Simulation summary

* H2O adsorbed on bare Rh(111), coverage 1.01 per nm², intact: rev-vdW-DF2 shortest adsorbate–surface O–Rh distance 2.27 Å